Calculated properties

Crystal & Case & Method & Remark & ΔQ relative to Nb self-diffusion (ΔEm − Eb, vacancy mechanism, Eb > 0 for attraction) [eV] \\
\hline
Sb_Nb substitutional defect in amorphous Ni60Nb40 & averaged over sites & PBEsol on r2SCAN geometries & the same calculation in r2SCAN missed its lab check; a learned potential made the glass; only 1 site gave a value; sites were chosen for an easy hop of the host's atom & -0.40 \\